Computed values

* bare Ge(100) in the p(2×2) buckled-dimer reconstruction, N atom (bonded to 3 C, and to Ge of the surface) of intact adsorbed NMe3, coverage 0.78 per nm²: r2SCAN on r2SCAN+rVV10 geometries ground-state partial charge on N from Bader analysis -1.17 e, Bader charge of N with the core hole (hole charge included) -1.17 e, adsorbate's uptake of Bader electrons in response to core ionisation (overstates the charge transfer) 0.29
* amine-functionalized monoclinic HfO2(001) bearing 3.8 bridging NH2 and 3.8 bridging OH groups per square nanometer, surface N atom (bonded to 2 H, and to O of the adsorbate; 1.2 Å above the adsorbate-free surface's top heavy atom) beside reacted atomic O (turned into H2NO (with NH2 from the slab, on Hf)), coverage 0.95 per nm²: r2SCAN on r2SCAN+rVV10 geometries (remark: the surface is metastable, as it has a lower form; other products may be lower) ground-state partial charge on N from Bader analysis -0.60 e, Bader charge of N with the core hole (hole charge included) -0.76 e
* beta-silicon nitride, O_i–Hf_Si center, charge -2: DFT-r2SCAN average Bader charge of 2 N atoms 3.1 Å from the defect center -2.31 e, N Bader charge (one atom, 3.2 Å from the defect center) -2.18 e, Si Bader charge (one atom, 3.4 Å from the defect center) 3.08 e, N Bader charge (one atom, 3.6 Å from the defect center) -2.31 e, N Bader charge (one atom, 5.2 Å from the defect center) -2.21 e, Si Bader charge (one atom, 6.0 Å from the defect center) 3.07 e
* bare GaN(10-10), surface N atom (bonded to 3 Ga, and to Ga of the adsorbate; level with the adsorbate-free surface's top heavy atom) beside intact adsorbed GaMe3, coverage 1.01 per nm²: r2SCAN on r2SCAN+rVV10 geometries (remark: at best metastable, as a reacted form is lower) ground-state partial charge on N from Bader analysis -1.57 e, Bader charge of N with the core hole (hole charge included) -1.33 e
* aluminum nitride, V_N–Ca_Al center, charge 0, atom: N with 3 Al at 1.83 to 1.84 Å and 1 Ca at 2.20 Å, 2.2 Å from the defect: DFT-r2SCAN (remark: the vacancy's electrons may be shared out unevenly) ground-state q_Bader(N) -2.30 e, Δq_Bader(N) relative to the pristine bulk 0.10 e
* hexagonal boron nitride, N_B–C_B center, at the measured lattice, charge -1, atom: N with 1 C at 1.28 Å and 1 B at 1.44 Å, 1.3 Å from the defect: DFT-r2SCAN ground-state q_Bader(N) -1.63 e, Δq_Bader(N) relative to the pristine bulk 0.59 e